Simulation summary

## trigonal intermetallic Mg3IrCu2 (P-3m1, trigonal)
r2SCAN results
⟨V_Bader⟩(Mg): 5.4 Å3
⟨V_Bader⟩(Ir): 31.3 Å3
⟨V_Bader⟩(Cu): 21.1 Å3

## tetragonal intermetallic Y2Rh5Zn2In (P4/mbm, tetragonal)
r2SCAN results
4d orbital population per Y atom (occupied states): 2.0
DOS-weighted average of E − EF over occupied Y 4d states: -2.60 eV
4d orbital population per Rh atom (occupied states): 8.5
DOS-weighted average of E − EF over occupied Rh 4d states: -2.02 eV
3d orbital population per Zn atom (occupied states): 9.9
DOS-weighted average of E − EF over occupied Zn 3d states: -7.21 eV

## CdPo (F-43m)
r²SCAN+rVV10 results
shortest Cd–Po bond length: 2.90 Å

## orthorhombic BaMg5Ge2 (barium magnesium germanide) (Immm, orthorhombic)
r2SCAN results
real part ε1 of the complex permittivity for 633 nm light: 11
imaginary part of the dielectric function at 633 nm: 24

## cubic Ir3InB (iridium indium boride) (Pm-3m, cubic)
r2SCAN results
unscreened Drude plasma energy: 3.95 eV
lowest plasmon energy: 19.01 eV
solar absorptance of an opaque sample: 48 %
luminous transmittance T_lum for a 10 nm thin film: 17 %
⟨ε2^inter⟩ (800–2500 nm): 16

## tetragonal intermetallic Sc2CoNi (P4/mmm, tetragonal)
r2SCAN results
Fermi-level DOS projected onto Sc 3d orbitals (per eV per Sc atom): 0.37
Fermi-level DOS projected onto Co 3d orbitals (per eV per Co atom): 0.14
Fermi-level DOS projected onto Ni 3d orbitals (per eV per Ni atom): 0.30

## triclinic C16H15NO3 (P-1, triclinic)
r²SCAN+rVV10 results
average partial charge on carbon by Bader partitioning: 0.22 e
average partial charge on hydrogen by Bader partitioning: 0.05 e
average partial charge on oxygen by Bader partitioning: -1.11 e
average partial charge on nitrogen by Bader partitioning: -1.04 e

## GdNbO4 (C2/c)
r2SCAN results
electric field gradient Vzz at Gd: 6.45 ×10²¹ V/m²
quadrupole asymmetry parameter for gadolinium: 0.37
Gd NQCC (absolute value): 198 MHz
highest-frequency Gd NQR line: 101 MHz
electric field gradient Vzz at Nb: -10.2 ×10²¹ V/m²
quadrupole asymmetry parameter for niobium: 0.39

## orthorhombic intermetallic Sc2Ru2In (Immm, orthorhombic)
r2SCAN results
reflectivity (450 nm): 54 %
reflectivity (550 nm): 53 %
reflectivity (633 nm): 58 %
reflectivity (650 nm): 58 %

## CsLuMnS3 (Cmcm)
r²SCAN+rVV10 results
convex hull distance ΔE_hull: 3 meV/atom
cohesive energy Ec: 4.82 eV per atom
mass per unit volume: 4.84 g/cm^3

## cubic intermetallic NbNi4Cu (F-43m, cubic)
r2SCAN results
average partial charge on niobium by Bader partitioning: 1.37 e
average partial charge on nickel by Bader partitioning: -0.33 e
average partial charge on copper by Bader partitioning: -0.03 e

## Cd3AsCl3 (Pnma)
HSE06 results
calculated band gap Eg: 2.46 eV

## Sc2NiPt (Fm-3m)
r2SCAN results
atomic volume: 16.7 A^3/atom

## orthorhombic Sc2GaB2 (scandium gallium boride) (Cmmm, orthorhombic)
r2SCAN results
ε″ (interband, 3 eV): 14
ε″ (interband, 5 eV): 8.7

## tetragonal intermetallic Rh12IrPt3 (P4/mmm, tetragonal)
r2SCAN results
formation energy from the elements: -0.02 eV per atom

## SrAu6In2Al2 (C2/m)
r2SCAN results
ε″ (interband, 3 eV): 8.6
ε″ (interband, 5 eV): 4.5

## tetragonal Zr4AlGe7 (zirconium aluminum germanide) (I-4m2, tetragonal)
r2SCAN results
average partial charge on zirconium by Bader partitioning: 1.40 e
average partial charge on aluminum by Bader partitioning: 0.72 e
average partial charge on germanium by Bader partitioning: -0.90 e

## orthorhombic intermetallic Ru3Ir5 (Pmm2, orthorhombic)
r2SCAN results
volume-specific absorption cross-section σ_abs/V of a small sphere in H₂O (400–700 nm): 6.6 μm²/μm³
volume-specific absorption cross-section σ_abs/V of a small sphere in H₂O (700–1350 nm): 2.9 μm²/μm³

## C7H11N3O5 (P21)
HSE06 results
calculated Eg (direct): 6.14 eV
calculated band-gap energy (incl. SOC): 6.08 eV

## Hf2RhGa2 (C2/m)
r2SCAN results
density of states at the Fermi level with spin-orbit coupling: 0.47 per eV per atom

## C2H8BrN (C2/c)
r²SCAN + SOC results
Eg (r2SCAN+SOC): 5.32 eV

## triclinic Pb2HIO6 (P1, triclinic)
r²SCAN shifted to the HSE06 gap results
long-wavelength refractive index: 2.06
high-frequency dielectric constant: 4.26
refractive index at 589 nm: 2.12
long-wavelength Δn: 0.045
birefringence at 589 nm: 0.047
V-number: 27

## tetragonal Ca2Pd3PtAs4 (calcium palladium platinum arsenide) (P-4m2, tetragonal)
r2SCAN results
unscreened Drude plasma energy: 4.13 eV
smallest eigenvalue of the unscreened plasma frequency tensor: 3.08 eV
lowest plasmon energy: 14.80 eV
Q_LSP (−ε′/ε″) at 633 nm: 0.81
solar absorptance of an opaque sample: 39 %
luminous transmittance T_lum for a 10 nm thin film: 48 %

## rhombohedral MnAuS2 (manganese gold sulfide) (R-3m, rhombohedral)
r2SCAN results
shortest Au–S bond length: 2.28 Å
shortest Mn–S bond length: 2.45 Å

## Sr2LaPd4Sn3 (P-4m2)
r2SCAN results
stiffness matrix element C11: 105 GPa
stiffness matrix element C12: 55.7 GPa
stiffness matrix element C13: 55.6 GPa
stiffness matrix element C33: 97.9 GPa
stiffness matrix element C44: 0.0 GPa
stiffness matrix element C66: 29.5 GPa

## monoclinic NiPt2F8 (nickel platinum fluoride) (C2/m, monoclinic)
r²SCAN+U results
average partial charge on nickel by Bader partitioning: 1.55 e
average partial charge on platinum by Bader partitioning: 1.66 e
average partial charge on fluorine by Bader partitioning: -0.61 e

## hexagonal LaPtSb (lanthanum platinum antimonide) (P6_3/mmc, hexagonal)
r²SCAN+rVV10 results
shortest Pt–Sb bond length: 2.65 Å
shortest La–Pt bond length: 3.29 Å
shortest La–Sb bond length: 3.31 Å

## Mg2ZnTe3 (Cc)
r²SCAN+rVV10 results
average partial charge on magnesium by Bader partitioning: 1.60 e
average partial charge on zinc by Bader partitioning: 0.63 e
average partial charge on tellurium by Bader partitioning: -1.28 e

## orthorhombic intermetallic Sr3Zn2Ga3 (Cmcm, orthorhombic)
r2SCAN results
electric field gradient Vzz at Zn: 5.41 ×10²¹ V/m²
quadrupole asymmetry parameter for zinc: 0.07
Zn NQCC (absolute value): 16.0 MHz
highest-frequency Zn NQR line: 4.78 MHz

## rhombohedral K2AgRuBr6 (potassium silver ruthenium bromide) (R-3m, rhombohedral)
r²SCAN+rVV10 results
4p orbital population per Br atom (occupied states): 5.5
band center ε_4p − E_VBM of occupied Br states: -2.84 eV

## monoclinic Ta3WB4 (tantalum tungsten boride) (Pm, monoclinic)
r2SCAN results
atomic volume: 11.0 A^3/atom

## monoclinic In2GeTe6 (C2/c, monoclinic)
r²SCAN+rVV10 results
Pugh ratio (K/G): 1.53
speed of longitudinal sound waves: 2.36 km/s
shear sound velocity: 1.39 km/s
average speed of sound: 1.55 km/s
Debye temp.: 137 K
minimum lattice thermal conductivity κ_min: 0.26 W/(m K)